Calculated properties

La6Ni2Cu (No. 71)
functional: r2SCAN
states at the Fermi level: 0.91 per eV per atom

Sc3Co (No. 63)
functional: r2SCAN
states at the Fermi level: 0.75 per eV per atom

Ca3Ni4Zn2 (No. 12)
functional: r2SCAN
states at the Fermi level: 0.47 per eV per atom

Mg2AgSn (No. 123)
functional: r2SCAN
states at the Fermi level: 0.33 per eV per atom